First-principles data

* BaLaZn3In (P3m1): HSE06 incompressibility 39 GPa
* RbYIn2I6 (R3): r2SCAN incompressibility 11 GPa
* half-Heusler HfCoBi: PBEsol incompressibility 139 GPa
* Co2AlSi2 (P-3m1): r2SCAN incompressibility 198 GPa
* BaRuIn3 (Pm-3m): SOGGA incompressibility 71 GPa
* TiPdNiAl (F-43m): LDA incompressibility 189 GPa
* CsAuZnTeSe (C2/m): PBEsol incompressibility 20 GPa
* AgAuCdGeTe4 (I-4): SevenNet-l3i5 (machine-learned potential) incompressibility 38 GPa